La5InS8 (I-4) / r2SCAN / rms displacement along one axis at 298 K (La): 0.093 Å / rms displacement along one axis at 298 K (In): 0.134 Å / rms displacement along one axis at 298 K (S): 0.100 Å
RbGdO2 (R-3m), at 300 K / r2SCAN / median free path (heat carriers): 18 nm / median speed (heat carriers): 2.4 km/s / median lifetime (heat carriers): 8.2 ps